Q: What does r2SCAN meta-GGA give for VIr8 (I4/mmm)?
A: The DOS(E_F) (with SOC) is 0.81 per eV per atom and the cohesive energy including spin-orbit coupling is 6.42 eV per atom.

Task: estimate the r2SCAN meta-GGA result for Sr4Hf3SnO12 (P-1).
Answer: electron effective mass at 11° from the b axis 0.44 mₑ, electron effective mass at 10° from the normal to the bc plane 0.48 mₑ and electron effective mass along a direction 8° from [001] 0.53 mₑ

Task: estimate the r2SCAN meta-GGA result for AgIrSr6 (P-31c).
Answer: G-modulus 8.5 GPa, Young's modulus 21.9 GPa, lateral contraction ratio ν 0.28, theoretical density 3.86 g/cc, inverse volume compressibility 17.0 GPa and elastic anisotropy index Aᵁ 0.32

Q: What does r2SCAN meta-GGA give for NaLiNpS3 (P21/m)?
A: The calculated energy band gap is 1.17 eV.

Q: What does r2SCAN+rVV10 give for Sn3La8Te4S (R-3m)?
A: The average Bader volume of La is 24.8 Å^3, the average Bader volume of Sn is 43.7 Å^3, the average Bader volume of Te is 43.6 Å^3 and the average Bader volume of S is 33.2 Å^3.

Task: estimate the r2SCAN meta-GGA result for PtCu5Au2 (I4/mmm).
Answer: ⟨ε_2^inter⟩ (800–2500 nm) 28

Task: estimate the r2SCAN meta-GGA result for SnIrTcTi (F-43m).
Answer: CBM effective mass 0.70 mₑ

Q: What does r2SCAN meta-GGA give for GaPt6Sr2Ge (C2/m)?
A: The perceptual lightness L* is 76, the a* coordinate in CIELAB color space is 2, the color parameter b* is -2 and the colour coordinate C* (CIELAB) is 3.